Calculated properties

| crystal | symmetry | system | functional | remark | result |
|---|---|---|---|---|---|
| non-crystalline In–Ga–Zn oxide with [In]:[Ga]:[Zn] = 1:1:4 | - | O atom (neighbours Ga at 1.87 Å (which has 4 O), Zn at 1.92 Å (4 O), Zn at 2.05 Å (4 O), In at 2.27 Å (6 O); 3.22 Å from the defect) at interstitial H (charge -1; as H on metal; nearest metals Ga at 1.5 Å, In at 2.3 Å, Zn at 2.5 Å, Zn at 2.5 Å and Zn at 3.1 Å) | r²SCAN ΔSCF | not checked against measurements; a learned potential made the glass; usually not the lowest form at this charge; includes a lasting rearrangement of the glass; without the cell's charged background, about 0.2 eV higher per unit of positive charge | core-level O 1s binding-energy shift (relative to its element's mean in the defect-free film) 0.44 eV |
| cubic AsB | - | Zr on the B site | HSE06 | this method missed its lab check on levels | zero phonon line (hole capture at charge 0) 1.29 eV; relaxation energy (hole capture at charge 0) 0.24 eV; mean phonon energy (hole capture at charge 0) 31 meV; lower bound on the Huang Rhys factor (hole capture at charge 0) 7.6; classical barrier to nonradiative capture (hole capture at charge 0) 1.14 eV; emission peak if radiative (hole capture at charge 0) 1.05 eV |
| lanthanum-doped wurtzite Al0.75Sc0.25N (16.7% of cation sites) | - | (0001) film, +3% epitaxial strain, one Al28Sc12La8N48 SQS supercell, single-domain state | PBEsol | the same calculation in r2SCAN+rVV10 missed its lab check | piezoelectric constant d33,f of a clamped film (along its normal) 19.89 pm/V |
| isolated neutral V–Ni diatomic system | - | lowest electronic state obtained, classical binary collision, repulsive part of the potential only, energy in the centre-of-mass frame | scalar-relativistic r²SCAN | not checked against measurements | momentum-transfer cross section (at 100 eV) 2.99 Å²; momentum-transfer cross section (at 300 eV) 1.86 Å²; momentum-transfer cross section (at 1000 eV) 1.01 Å²; momentum-transfer cross section (at 3000 eV) 0.531 Å² |
| isolated neutral He–As diatomic system | - | state: lowest found, energy reference: free atoms | scalar-relativistic MP2 | not checked against measurements | interaction energy (0.7 Å apart) 56.90 eV; interaction energy (0.8 Å apart) 34.51 eV; interaction energy (0.9 Å apart) 21.36 eV; interaction energy (1 Å apart) 13.63 eV; interaction energy (1.1 Å apart) 9.056 eV; interaction energy (1.2 Å apart) 6.338 eV |
| cyclo[CCCHCHCH]* -> CCHCHCHC* on Al/Co-terminated CoAl(110) | - | - | harmonic transition-state theory on optB88-vdW//rev-vdW-DF2 | the same calculation in rev-vdW-DF2 missed its lab check on barriers | log10 of the forward rate constant in s⁻¹ (200 °C) 8.1; log10 of the forward rate constant in s⁻¹ (300 °C) 8.9; log10 of the forward rate constant in s⁻¹ (400 °C) 9.5; log10 of the backward rate constant in s⁻¹ (300 °C) -1.1 |
| adsorbate-free Co(0001) surface | - | ordered monolayer of the phosphonic acid C6H7O3P (R-PO(OH)2 → RPO3* + H2, R = phenyl), surface density 3.81 molecules per nm², 2 in each cell | BEEF-vdW on rev-vdW-DF2 geometries | not checked against measurements; uncertain by about 0.2 μB | change in the ferromagnetic slab's spin moment on coating 0.3 μB per molecule |
| clean (10-10) surface of AlN | - | reaction Ge (adatom) + Al (top layer) → Ge (top layer) + Al (adatom) (incorporation of an adatom), 1.23 nm² supercell | HSE06-D3(BJ)//r²SCAN+rVV10 | not checked against measurements | incorporation energy (negative if favourable) 1.23 eV |
| Sn-site Be in free-standing 1T-SnS2 single layer | - | - | rev-vdW-DF2 | the same atoms are lower as another defect; such values missed their lab check | transition level above valence band (+2/+1) 0.19 eV; transition level below conduction band (+2/+1) 1.30 eV; transition level relative to the vacuum level (+2/+1) -6.76 eV; transition level above valence band (+1/0) 0.29 eV; transition level below conduction band (+1/0) 1.20 eV; transition level relative to the vacuum level (+1/0) -6.66 eV |
| α-cristobalite SiO2(101) with 4.9 single silanols per nm² | - | surface O atom (bonded to H, and to F of the adsorbate; accepting an H bond from O, donating an H bond to O; 1.0 Å above the adsorbate-free surface's top heavy atom) beside reacted F2 (split into F (on Si) and FHO (with OH from the slab, with no bond to the surface)), coverage 0.61 per nm² | r²SCAN on r²SCAN+rVV10 geometries | other products may be lower; less sure, as electrons probably drifted into a level that the hole pulls down | Bader charge of O (with the core hole, counting its charge) -0.32 e |
| polar o-ZrO2 with 6.25% of the cations replaced by Cr and 1.56% of the O sites left vacant as compensation | - | relaxed lattice parameters and positions (zero stress), one Zr30Cr2O63 SQS, no configurational averaging | r²SCAN+rVV10 | not checked against measurements | lattice constant a 5.261 Å; lattice constant b 5.052 Å; lattice constant c 5.066 Å |
| amorphous gallium-zinc oxide (1:5 Ga:Zn) | - | Zn atom (bonded to 4 O at 1.89 to 2.01 Å), defect-free, melt-quenched sample 1 | r²SCAN with semicore states | such values missed their lab check; a learned potential made the glass | quadrupole coupling C_Q of ⁶⁷Zn -15.2 MHz |
| gaseous MoCp(CO) | - | name: carbonyl(cyclopentadienyl)molybdenum | ωB97X-D3(BJ) | a ground state's spin is unsure | zero-point energy 2.528 eV |
| cubic CoSi2 | Fm-3m, #225 | fluorite structure, equibiaxial tensile strain in the (111) plane, relaxed along the plane normal | r²SCAN | past the first instability in r2SCAN | mean in-plane true stress (at 6% biaxial strain) 19.2 GPa; mean in-plane true stress (at 8% biaxial strain) 23.6 GPa; mean in-plane true stress (at 10% biaxial strain) 26.8 GPa; mean in-plane true stress (at 12% biaxial strain) 29.5 GPa; mean in-plane true stress (at 14% biaxial strain) 31.6 GPa; mean in-plane true stress (at 16% biaxial strain) 32.8 GPa |
| NiSi | Pnma | off-center O on Si's site | RPBE | not checked against measurements | formation energy relative to that of O's most stable site (extreme Ni-rich limit, where a native defect costs no energy) 0.00 eV; formation energy relative to that of O's most stable site (extreme Si-rich limit, where a native defect costs no energy) 3.41 eV; formation energy relative to that of O's most stable site (chemical potentials midway between their two extremes) 1.54 eV |
| the gas-phase dissociative ionization e⁻ + TiBr4 → TiBr3⁺ + Br + 2 e⁻ | - | - | B2GP-PLYP-D3(BJ)//ωB97X-D3(BJ) | not checked against measurements | thermochemical threshold energy at 0 K 11.84 eV |